Computed values

Compound & Space group & System & Theory & Remark & Result \\
\hline
third transition state in the aqueous cleavage of the Si-O bond of Si(OSi(OH)3)2F-OSi(OH)3 (a cluster model of SiO2) by OH⁻ & - & 3 further explicit waters, etchant at 1 mol/L, associative path; at this point: Si-O breaks & ωB97M-V/SMD//B3LYP-D4 & - & Wiberg index of the scissile Si–O bond to the leaving group 0.23; IAO partial charge of the central Si 1.95 e; partial charge on the leaving oxygen from intrinsic atomic orbital analysis -1.02 e \\
Ga-Zn-O in the amorphous phase (Ga:Zn at. ratio 2:1) & - & Ga atom (bonded to 4 O; 3.66 Å from the defect) at interstitial H (charge -1; as H on metal; nearest metals Ga at 1.6 Å, Zn at 1.8 Å, Ga at 2.9 Å, Ga at 3.2 Å and Zn at 3.2 Å) & HSE06 on r²SCAN geometries & such values missed their lab check; a learned potential made the glass; usually not the lowest form at this charge & ⁷¹Ga NMR quadrupolar coupling parameter C_Q -16.0 MHz \\
Al3 Li1 & Pm-3m & (O$_\text{i}$–V$_\text{Al}$) defect complex & RPBE & not checked against measurements; may not be converged with the cell's size & formation energy relative to the most stable O site in the extreme Al-rich limit, where a native defect has zero formation energy 0.84 eV; formation energy relative to the most stable O site in the extreme Li-rich limit, where a native defect has zero formation energy 0.72 eV; ΔE$_{f}$ relative to the most stable O site (midpoint chemical potentials) 0.78 eV \\
elementary step CH$_{3}$CH$_{2}$I* → C$_{2}$H$_{5}$* + I* on Rh(111) precovered with 1.9 cyclopentadienyl groups per nm² & - & cell cross-section 1.57 nm^2 & harmonic transition-state theory on r²SCAN+rVV10//rev-vdW-DF2 & the same calculation in rev-vdW-DF2 missed its lab check on clean surfaces' barriers; any barrier to entering the layer is left out; the slab's lower magnetic state isn't used & log10(reaction probability per collision from the gas) at 300 °C, site blocking by the layer ignored 0.0 \\
w-AlN & - & point defect N$_\text{i}$, net spin moment: 1 μB for charge -2, 0 μB for charge -3 & HSE06 hybrid DFT & one charge is never the lowest (negative U); such values missed their lab check & structural relaxation energy of the q = -2 state from the atomic positions of the q = -3 state 1.38 eV; Huang–Rhys factor for lattice relaxation after the charge-state change -3 → -2, evaluated in charge state -2 25; effective phonon energy at charge -2, -2/-3 configuration coordinate 52 meV; structural relaxation energy of the q = -3 state from the atomic positions of the q = -2 state 1.76 eV; Huang–Rhys factor for lattice relaxation after the charge-state change -2 → -3, evaluated in charge state -3 26; effective phonon energy at charge -3, -2/-3 configuration coordinate 64 meV \\
cubic Y2O3 & Ia-3 & Ca on Y's site next to F on O's site, in its lowest form at each charge & r2SCAN meta-GGA & not checked against measurements & P$_{min}$ (q = 0), lowest principal value of the elastic dipole tensor P$_{ij}$ (P > 0 for expansion) 1.5 eV; median of the three elastic dipole tensor eigenvalues for the defect with charge 0 (positive when the crystal tends to expand) 2.2 eV; largest eigenvalue of the defect force-dipole tensor at charge 0 (positive when the defect expands the lattice) 2.6 eV \\
C$_{2}$H$_{5}$ on Ir(111) with 1.9 preadsorbed MeCp ligands per nm² & - & cell cross-section 1.61 nm^2 & rev-vdW-DF2 & this method missed its lab check on clean surfaces; the clean surface's cell may differ in width & shift in adsorption energy vs. the clean surface (positive if weaker) 0.08 eV \\
the reaction CH2CHCH2* → CH2CHCH* + H* on Co/Si-terminated CoSi2(110) & - & - & rev-vdW-DF2 & this method missed its lab check & activation energy (E$_{a}$) relative to the adsorbed reactant state 0.66 eV \\